First-principles data

Task: estimate the r²SCAN result for the (1 1 1) facet of cubic Nb6CuTe [Pm-3].
Answer: work function φ 3.6 eV

Q: What does r2SCAN+rVV10 give for the (0001) facet of hexagonal Rb7Sc6O12 [P-62m]?
A: The work function φ is 2.8 eV.

Q: What does r²SCAN give for the (1 1 2) facet of orthorhombic Er6Cu2Al [Immm]?
A: The work function φ is 3.2 eV.

Q: What does r2SCAN+rVV10 give for the (1 1 0) facet of cubic Fe3Pt [Pm-3n]?
A: The work function φ is 3.9 eV.

Q: What does r²SCAN give for the (310) surface of Mg3InN [Pm-3m]?
A: The work function φ is 3.6 eV.

Q: What does r²SCAN give for the (1 0 3) facet of tetragonal La4Ru [I41/amd]?
A: The work function φ is 2.5 eV.

Q: What does r²SCAN give for the (001) surface of Mg2CoGa2 [I4/mmm]?
A: The work function φ is 3.4 eV.

Task: estimate the r²SCAN result for the (0 1 0) facet of orthorhombic AgRh2F7 [Imma].
Answer: work function φ 7.1 eV

Task: estimate the r²SCAN result for the (1 0 1) facet of orthorhombic LaScGe [Pnma].
Answer: work function φ 2.5 eV

Q: What does r²SCAN give for the (1 0 1) facet of orthorhombic Tc2P [Pnma]?
A: The work function φ is 4.8 eV.

Task: estimate the r²SCAN result for the (0 0 1) facet of tetragonal LaB3N [I4/mmm].
Answer: work function φ 3.4 eV

Task: estimate the r²SCAN result for the (1 0 2) facet of tetragonal Rh2AlGe [P4/mmm].
Answer: work function φ 4.9 eV

Experimentally, SnTe (cubic, Fm-3m) has a work function of 5.4 eV (298 K).
Task: estimate the r2SCAN+rVV10 result for the (1 1 1) facet of CsCl-type tin telluride.
Answer: work function φ 4.7 eV

Q: What does r²SCAN give for the (2 0 1) facet of orthorhombic AgCu3O4 [Pmmm]?
A: The work function φ is 5.4 eV.

Q: What does r²SCAN give for the (1 1 2) facet of tetragonal Ni5Pt3 [P4/mmm]?
A: The work function φ is 5.0 eV.

Task: estimate the r²SCAN result for the (11-20) facet of trigonal IrPd8Au3Sb12 [P-31m].
Answer: work function φ 4.6 eV

Q: What does r²SCAN give for the (1 3 0) facet of Ti3P-type Nb3Si [P42/n]?
A: The work function φ is 3.9 eV.

Task: estimate the r²SCAN result for the (1 1 2) facet of tetragonal W5Ge3 [I4/mcm].
Answer: work function φ 4.3 eV

Q: What does r²SCAN give for the (0 1 0) facet of monoclinic Hf2ZrO [Cc]?
A: The work function φ is 3.7 eV.

Q: What does GGA-PBEsol give for the (0001) surface of SrScHf2N4 [R-3m]?
A: The work function φ is 3.1 eV.

Task: estimate the r²SCAN result for the (2 0 1) facet of orthorhombic Ta10Ni2Rh3 [Pnnm] (treated as non-magnetic).
Answer: work function φ 4.1 eV

Task: estimate the r²SCAN result for the (1 0 1) facet of tetragonal MgPt [P4/mmm].
Answer: work function φ 4.4 eV

Q: What does r²SCAN give for the (1 1 2) facet of orthorhombic TiBeSi [Pnma]?
A: The work function φ is 4.5 eV.

Q: What does GGA-PBEsol give for the (103) surface of AcCuSb2 [I4/mmm]?
A: The work function φ is 3.5 eV.

Task: estimate the r²SCAN result for the (1 0 0) facet of monoclinic Ni2Pd3 [C2/c].
Answer: work function φ 4.8 eV

Task: estimate the r²SCAN result for the (1 0 1) facet of orthorhombic ZrCuGe [Pnma].
Answer: work function φ 4.5 eV

Q: What does r²SCAN give for the (31-42) facet of rhombohedral Hf12N13 [R-3]?
A: The work function φ is 2.1 eV.

Task: estimate the r2SCAN+rVV10 result for the (2 1 0) facet of tetragonal Cs2AuH2 [I4/mmm].
Answer: work function φ 2.2 eV

Task: estimate the r2SCAN+rVV10 result for the (0 0 1) facet of monoclinic CsBe8Hf8Te8 [P2/m].
Answer: work function φ 2.0 eV

Q: What does r²SCAN give for the (0 1 0) facet of orthorhombic YPbSnGe [Cmcm]?
A: The work function φ is 4.2 eV.

Task: estimate the r²SCAN result for the (10-13) facet of C14 Laves phase KAu2.
Answer: work function φ 3.0 eV

Q: What does r²SCAN give for the (311) surface of TcFeAl2 [Fm-3m]?
A: The work function φ is 4.2 eV.